Within transition-state theory on rev-vdW-DF2//r2SCAN+rVV10, the reaction Ru(EtCp)2 → Ru(EtCp)* + EtCp* (Ru(EtCp)2 = bis(ethylcyclopentadienyl)ruthenium) on aminated monoclinic HfO2(001), with 3.8 bridging NH2 and 3.8 bridging OH per nm² (1.06 nm² cell, gas at 10 Pa) (remark: this method missed its lab check on sticking probabilities; a lower path may exist; crowded by its periodic images; the slab has a lower form; with estimated vibrations) is found to have a log10 of the rate constant from the adsorbed state in s⁻¹ at 250 °C of -17.6.
Within transition-state theory on HSE06-D3(BJ)//r2SCAN+rVV10, the reaction [C2H3O2]* + CoCp(CO)2 → [C2H3O2]Co(C5H5)(CO)* + CO (CoCp(CO)2 = dicarbonyl(cyclopentadienyl)cobalt) at a full inhibitor layer of acetic acid (bound by AcOH + OH* → C2H3O2* + H2O; 3.4 per nm²), less one molecule per cell, on OH-terminated amorphous SiO2 (4.1 OH nm⁻²) (in-plane cell area 1.45 nm², pressure of the gas 10 Pa) (remark: not checked against measurements; a structure isn't fully relaxed; one patch of a glass that a learned potential made; the slab has a lower form; with estimated vibrations) is found to have an Arrhenius activation energy for desorption of the gaseous product at 250 °C of 0.26 eV and a log10 k in s⁻¹ for the product desorption step at 250 °C of 12.4.
The reaction C2F3O2* + H2O → CF3COOH + OH* at a full inhibitor layer of CF3COOH (bound by CF3COOH → C2O2F3* + ½ H2; 6.1 per nm²) on bare Cu(111) slab (in-plane cell area 1.48 nm², pressure of the gas 10 Pa) was studied in transition-state theory on optB88-vdW//r2SCAN+rVV10 (remark: r2SCAN+rVV10 missed its lab check on layers' densities and losses), where its log10 of the rate constant of the reverse reaction in s⁻¹ at 250 °C equals 10.7, its Arrhenius activation energy for desorption of the gaseous product at 250 °C equals 0.90 eV, its log10 k in s⁻¹ for the product desorption step at 250 °C equals 10.2 and its log10 of the reaction probability per surface collision at 250 °C equals -4.6.
Within transition-state theory on optB88-vdW//r2SCAN+rVV10, the reaction Mo(C6H6)2 → Mo(C6H6)* + C6H6 on TiN(111) with a full monolayer of O at the next-layer N lattice sites and 1/3 ML H bonded to O (in-plane cell area 0.93 nm², pressure of the gas 10 Pa) (remark: r2SCAN+rVV10 missed its lab check on sticking probabilities; a lower path may exist; a structure isn't fully relaxed) is found to have an activation energy of the reaction from the adsorbed state, from the local Arrhenius slope at 250 °C of 1.63 eV, a log10 of the rate constant from the adsorbed state in s⁻¹ at 250 °C of -2.3, a log10 of the rate constant of the reverse reaction in s⁻¹ at 250 °C of 1.5 and a log10 of the reaction probability per surface collision at 250 °C of -9.4.
Within optB88-vdW//r2SCAN+rVV10, the reaction N-H* + Ru(dmbd)(CO)3 → N-Ru(CO)3(dmbd·H)* (Ru(dmbd)(CO)3 = tricarbonyl(2,3-dimethylbutadiene)ruthenium) on β-Si3N4(0001) functionalized with Si-H (6.0 nm⁻²) and NH (6.0 nm⁻²) (supercell area of 1.50 nm²) (remark: not checked against measurements) is found to have a ΔE_rxn (separated reactants → adsorbed products, surface annealed) of 0.25 eV.
The reaction Hf(NMe2)4 → Hf(NMe2)3* + NMe2* (Hf(NMe2)4 = tetrakis(dimethylamido)hafnium) at a full inhibitor layer of pentanenitrile (bound by BuCN → C5H8N* + ½ H2; 2.7 per nm²) on bare W(110) slab (in-plane cell area 1.48 nm², pressure of the gas 10 Pa) was studied in transition-state theory on optB88-vdW//r2SCAN+rVV10 (remark: not checked against measurements; with estimated vibrations), where its log10 of the rate constant from the adsorbed state in s⁻¹ at 250 °C equals -10.3.
Within transition-state theory on r2SCAN+rVV10, the reaction HfCl4 → HfCl3* + Cl* at a full inhibitor layer of 1-octanethiol (bound by OctSH → C8H17S* + ½ H2; 5.7 per nm²) on bare Ru(0001) slab (in-plane cell area 1.57 nm², pressure of the gas 10 Pa) (remark: not checked against measurements; from a constrained structure, not a true saddle; the top may be a constrained point on the way into the layer; with estimated vibrations) is found to have a lg(A/s⁻¹) for the forward reaction of the adsorbed reactant, T = 250 °C of 12.4 and a log10 of the rate constant from the adsorbed state in s⁻¹ at 250 °C of -17.3.